| compound | symmetry | case | method | remark | result |
|---|---|---|---|---|---|
| CF2 adsorbed on amorphous Si2N2O with 1.7 NH2, 3.4 OH and 3.4 NH per nm² | - | coverage 0.85 per nm², reacted: its C on 1 N and 1 Si, inserted into a surface bond, and in the surface 1 Si-N bond opened | HSE06-D3//r2SCAN+rVV10 | not checked against measurements; one small patch, and a learned potential made the glass; the surface is metastable, as it has a lower form; other products may be lower | reactive adsorption energy E_ads vs. gas-phase adsorbate (more negative = stronger binding) -2.40 eV |
| In-Ga-Zn oxide (amorphous, 1:2:1 metal atomic ratio) | - | Ga atom (with a share of the trapped electrons; neighbours O at 1.86, 1.90 and 1.91 Å; nearest metal In at 2.60 Å; 3.02 Å from the defect) at an O vacancy holding one H (charge -1; as H on metal; the missing O was bonded to 1 In, 1 Ga and 1 Zn; nearest metals Ga at 1.7 Å, In at 2.1 Å, Zn at 2.5 Å, Ga at 2.9 Å and Ga at 3.1 Å) | HSE06 ΔSCF on r2SCAN geometries | not checked against measurements; a learned potential made the glass; it may ionize in a larger cell; metals trap two of the electrons, and in HSE06 such forms are almost never as stable as charge +1; without the cell's charged background, about 0.2 eV higher per unit of positive charge | Ga 2p XPS binding energy shift vs. the mean over Ga atoms in the defect-free film -1.12 eV |
| Al | Fm3̄m | Ru_Al-N_i pair, 108-site supercell, 2.13 Å apart, sharing no host neighbours, N beside 3 Al | r2SCAN | - | excess relaxation volume of the pair over the two separated defects combined 2.6 Å^3; maximum host-atom displacement 0.12 angstrom; QTAIM atomic charge q(Ru) -2.86 e; d_min(Ru-Al) 2.56 angstrom; offset Δr(Ru) from the lattice site 0.33 angstrom; QTAIM atomic charge q(N) -2.17 e |
| an isolated pair of neutral N and Co atoms | - | lowest electronic state found, relative to the separate atoms | scalar-relativistic CCSD(T) | not checked against measurements | E_int at R = 0.4 Å 764.9 eV; E_int at R = 0.5 Å 387.3 eV; E_int at R = 0.6 Å 194.5 eV; E_int at R = 0.7 Å 101.4 eV; E_int at R = 0.8 Å 54.83 eV; E_int at R = 0.9 Å 30.10 eV |
| Gd in place of Hf at the 180° domain wall on (100) in polar orthorhombic (Pca21) HfO2 | - | with the tetragonal pattern reversed and the polar layers in register, charge -1, defect at (0, 0, 0) of the non-polar parent's cell, one defect per 51 Å² of wall | r2SCAN+rVV10 | not checked against measurements; uncorrected for its images' field, which can attract the wall | E_b to the domain wall (positive if attractive) 0.222 eV; abs(ΔE) between the two domains 0.002 eV |
| single W adatom on a pseudomorphic Pd monolayer on W(110) | - | - | transition-state theory on PBEsol with r2SCAN+rVV10's prefactor | not checked against measurements; the added element's arrangement is assumed; the prefactor is assumed, and may be tenfold off; only a scale, as the barrier is under 3 kT | adatom-surface atom exchange rate per path at 400 °C 3.7e+11 s⁻¹ |
| bare Mo(110) | - | Cl atom (bonded to Si, and to Mo of the surface; one of 3 alike) of intact adsorbed SiHCl3, coverage 0.89 per nm² | r2SCAN on r2SCAN+rVV10 geometries | at best metastable, as a reacted form is lower | initial-state Bader charge of Cl (no core hole) -0.77 e; Q_Bader of Cl (final state, incl. core-hole charge) -0.19 e; change in adsorbate Bader electron population from the ground state to the core-hole state (overestimates electron transfer) 0.60 |
| zinc-blende GaSb | F-43m | P on Ga's site, neutral, 1e20 defects/cm³ | PBEsol (partly with r2SCAN force constants) + T-matrix and Boltzmann transport | the same calculation in r2SCAN missed its lab check; rough, as its electronic state depends on the k-points; the host's gap nearly or wholly closes in this functional; the force constants are rough | κ_L at 200 K 14.9 W/m-K; κ_L at 400 K 8.84 W/m-K; κ_L at 600 K 6.23 W/m-K |
| transition state in the aqueous oxidation of the Si-Si bond of SiH(SiH3)2-SiH3 (a cluster model of silicon) by peracetic acid | - | 3 further explicit waters, etchant at 1 mol/L, one-step oxidation; at this point: 2 Si-O bonds form, Si-Si breaks, O-O breaks and 2 H transfers | B3LYP-D4/C-PCM | - | Si–Si distance to the leaving group 2.437 angstrom; modulus of the imaginary frequency ω_i 488 cm⁻¹; internuclear distance of the nascent Si–O bond 2.628 angstrom; angle between the incoming and leaving groups at the reaction center 42 deg |
| In-Ga-Zn oxide (amorphous, 4:1:1 metal atomic ratio) | - | Ga atom (bonded to 4 O; to 5 O without the defect; 2.38 Å from the defect) at an O vacancy holding two H (charge +2; as one H on metal and a hydroxyl; the missing O was bonded to 3 In and 1 Ga; nearest metals In at 2.2 Å, In at 2.2 Å, In at 2.3 Å, Ga at 2.4 Å and In at 3.1 Å) | r2SCAN | such values missed their lab check; a learned potential made the glass; the sign means little, as η is near 1 | nuclear quadrupole coupling constant C_Q of ⁷¹Ga 13.1 MHz; EFG tensor asymmetry 0.90 |
| SnGaSr | P6₃/mmc | r2SCAN structure | PBEsol + Boltzmann transport with a constant mean free path | the same calculation in r2SCAN missed its lab check; so anisotropic that a polycrystal's value can lie far from the mean | apparent Hall density at T = 295 K based on the magnitude of the average R_H 0.267 ×10²² cm⁻³; Hall mobility μ_H at 295 K per nanometer of mean free path 4.08 cm2/V·s |
| amorphous InGaZnO4 of low density (5.24 g/cm³) | - | 12 O atoms (those within 4 Å of the defect) at an O vacancy holding one H (charge +1; as H on metal; the missing O was bonded to 2 Ga and 1 Zn; nearest metals Ga at 1.8 Å, Ga at 1.9 Å, Zn at 2.6 Å, Zn at 3.0 Å and Zn at 3.2 Å) | r2SCAN | not checked against measurements; a learned potential made the glass; without the cell's charged background, about 0.2 eV higher per unit of positive charge | average defect-induced change in the initial-state O 1s binding energy of the same atoms 0.14 eV |
| a-Al₂O₃ (7.2 OH/nm²) | - | reaction O-H* + WCl5 → O-WCl4* + HCl, 1.11 nm² cell, gas at 10 Pa | transition-state theory on HSE06-D3(BJ)//r2SCAN+rVV10 | r2SCAN+rVV10 missed its lab check on sticking probabilities; a lower path may exist; includes a surface proton's move; one patch of a glass that a learned potential made; the adsorbed molecule has a nearly broken bond; the slab has a lower form; with estimated vibrations | Arrhenius activation energy at 250 °C, relative to the adsorbed state 0.90 eV; log10 of the first-order rate constant for reaction of the adsorbed species, in s⁻¹, at 250 °C 5.0 |
| SiHI₂* → SiI₂* + H* on the Si-terminated tetragonal MoSi₂(112) surface | - | - | harmonic transition-state theory on rev-vdW-DF2 | this method missed its lab check on barriers | log10(k_f/s⁻¹) at 200 °C 7.3; log10(k_f/s⁻¹) at 300 °C 8.1; log10(k_f/s⁻¹) at 400 °C 8.8 |
| beta-Si₃N₄ | - | Vac(N)–Si(N), on the N site with 3 Si neighbours at a mean 1.73 Å and the N site with 3 Si neighbours at a mean 1.74 Å, net spin 0 μB at charge 0 and 1 μB at charge -1, in a metastable form at charge -1 | DD-r2SCAN | one charge is never the lowest (negative U); such values missed their lab check | Franck–Condon energy E_FC in final charge state 0, from the ground-state geometry of initial charge state -1 0.79 eV; Huang–Rhys factor for lattice relaxation after the charge-state change -1 → 0, evaluated in charge state 0 15; effective phonon energy at charge 0, 0/-1 configuration coordinate 42 meV; Franck–Condon energy E_FC in final charge state -1, from the ground-state geometry of initial charge state 0 0.78 eV; Huang–Rhys factor for lattice relaxation after the charge-state change 0 → -1, evaluated in charge state -1 15; effective phonon energy at charge -1, 0/-1 configuration coordinate 43 meV |
| reaction AlH(Cp)* → Al(Cp)* + H* on Al-terminated Al3Ti(110) | - | - | optB88-vdW//rev-vdW-DF2 | the same calculation in rev-vdW-DF2 missed its lab check | transition-state energy relative to the adsorbed reactant 0.42 eV |